We ran DFT-r2SCAN on AlGaO6Y2 in R3 and found that its formation energy is -3.16 eV/atom.